{"compound": "alpha-Al2O3", "space_group": "R-3c", "system": "Zn on Al's site next to interstitial H, net spin 0 μB at charge 0 and 1 μB at charge -1, in a metastable form at charge 0", "method": "HSE06", "remark": "one charge is never the lowest (negative U); one vibration describes it poorly; such values missed their lab check", "Huang Rhys factor (charge 0, from the geometry of charge -1)": 24, "effective phonon energy (charge 0, along the 0/-1 configuration coordinate) [meV]": 185, "effective phonon energy (charge -1, along the 0/-1 configuration coordinate) [meV]": 55}